Computed values

Within HSE06, the neutral point defect Sn_Ge (site 6 of 6) in monoclinic SnGe3 (C2/m) (32-atom simulation cell, Sn-rich chemical potentials) (remark: doubtful: it includes the strain energy of another functional's geometry) is found to have an E_form of 0.2 eV. Within r2SCAN, Au substituting for Pd (next to 2 Mg and 10 Pd) in MgPd5 (R32) (1 in 20) is found to have a near-Fermi-level density of states (DOS, window half-width ≈ 0.4 eV) of 1.146 states/eV per atom. The point defect Ga_Hg in beta-HgB4O7 (1 out of 4) was studied in WC (remark: doubtful: it includes the strain energy of another functional's geometry), where its substitution energy E_sub equals -0.3 eV. monoclinic SnGeZrF8 (Cm) was studied in HSE06, where its hole effective mass (harmonic mean over directions) equals 1.383 m_0. Within r2SCAN, the (11-20) surface of Hf2PtNiSi2 (R3m) (4.2 Å film) is found to have a surface energy per unit area of 2.2 J/m2. orthorhombic TiBr2I (Ama2) was studied in r2SCAN+D3(BJ), where its ΔHf equals -1.5 eV/atom. The point defect As_Sn (8-fold site) in tetragonal Sn3PtBa (I4mm) (1 out of 15) was studied in r2SCAN+SOC (remark: doubtful: it includes the strain energy of another functional's geometry), where its substitution energy E_sub equals 0.1 eV. orthorhombic CrBa2F6 (Cmce) was studied in HSE06 (remark: doubtful: two programs disagree under PBEsol), where its largest on-site spin moment equals 3.721 Bohr magnetons. The (1 1 0) surface plane of tetragonal Al5PdCo4 (P4/mmm) (7.9 Å thick film) was studied in HSE06, where its vacuum work function equals 4.7 eV. The point defect Cr_Al in trigonal AlCo2Si2 (P-3m1) (1 out of 6) was studied in PBEsol, where its substitution energy E_sub equals 1.8 eV. Within r2SCAN, monoclinic HfSrBaS4 (P2_1/m) is found to have a ΔHf of -2.1 eV/atom. Within MS1, the (100) surface of RuSnSe (P21/c) (11.8 Å film) is found to have a conduction band minimum below the vacuum level of 3.9 eV.